Computed values

Si2CO6 in C2, #5, B(C), dopant: B, 25%
functional: PBEsol+D3(BJ)
net spin magnetic moment per cell: 0.972 Bohr magnetons
largest single-site spin moment (m_max): 0.211 Bohr magnetons

Zr3Si3N8 in R3, neutral N vacancy (next to 1 Si), 28-atom cell
functional: DFT-PBEsol
calculated largest eigenvalue gap in the neighborhood of the Fermi level: 1.394 eV
calculated occupied-unoccupied gap: 0.307 eV

BaPtP in P213, #198, Te(P), dopant: Te, 12.5%
functional: DFT-r2SCAN
a: 6.647 angstrom
average distance from the dopant site to its 3 nearest neighbors: 2.735 angstrom
relative change in mean atomic volume: 3.677 %

LaTaO4 in I-4m2, (100) surface, 8.0 Å film
functional: DFT-PBEsol
E_vac − E_CBM: 2.5 eV

KNaLi6Pb2O8 in P1, #1
functional: DFT-r2SCAN
a: 5.842 angstrom
b-axis lattice constant: 5.975 angstrom
c-axis lattice parameter: 6.780 angstrom

TaVC in P-3m1, Zr substituting for V, 1 in 8
functional: DFT-PBE
remark: doubtful: it includes the strain energy of another functional's geometry
substitution energy E_sub: 0.3 eV

Ga2S2Te in I41md, neutral Ga interstitial, 30-atom cell, from the pure elements
functional: SevenNet-0 (machine-learned potential)
formation enthalpy: 0.4 eV

FeCoC2O6 in R-3, Ga substituting for Co, 1 in 4
functional: DFT (LDA)
net spin magnetic moment per cell: 24 Bohr magnetons
largest single-site spin moment (m_max): 3.538 Bohr magnetons